Simulation summary

r2SCAN run on YIr2GaSi (P4/nmm) finished: single-crystal elastic constant C11 = 231 GPa, single-crystal elastic constant C12 = 164 GPa, single-crystal elastic constant C13 = 143 GPa, single-crystal elastic constant C33 = 241 GPa, single-crystal elastic constant C44 = 57.2 GPa, single-crystal elastic constant C66 = 84.4 GPa